First-principles data

1. (010)-oriented MoTaW2 surface [Imm2, No. 44], 6.7 Å thick: vdW-DF3-opt1 work function 4.89 eV
2. Co3TaTi2 [P4/mmm, No. 123]: WC density of states within about 0.2 eV of the Fermi level 0.926 states/eV per atom
3. (0001)-oriented As2Sr3 surface [P-3m1, No. 164], 13.5 Å thick: HSE ionization potential 3.28 eV
4. 1T-S2Ta, Hf-on-Ta substitution, substitution level 1/9: r2SCAN+D3(BJ) density of states within about 0.4 eV of the Fermi level 0.440 states/eV per atom
5. BaRh2In5 [Immm]: r²SCAN lattice constant a 4.430 Å, lattice constant b 7.779 Å, lattice constant c 11.23 Å, density 7.874 g/cm³, mean distance to the nearest neighbour 2.763 Å, shortest distance between two atoms 2.570 Å
6. (110)-oriented Heusler MgNi2Sb surface, 6.5 Å thick: r²SCAN work function 4.25 eV
7. Li3YAs2 [P-3m1]: HSE mean electron effective mass 0.32 electron masses
8. (11-20)-oriented BaO6RhTe surface [P312, No. 149], 7.8 Å thick: r²SCAN surface energy 1.06 J/m²
9. Mg2SSe4Zn3 [P1, No. 1]: HSE calculated band gap 3.08 eV
10. Sc4ZnPt7 [Imm2], middle pair: HSE (remark: doubtful: it includes the strain energy of another functional's geometry) interaction energy of the pair (negative for attraction) 0.704 eV
11. (11-20)-oriented AlCdSbSe surface [R3m, No. 160], 10.8 Å thick: r²SCAN ionization potential 5.41 eV
12. MnNi5P [P4/mmm, No. 123], Pt-on-Ni substitution (11-fold site), substitution level 1/20: SevenNet-l3i5 (machine-learned potential) substitution energy 0.08 eV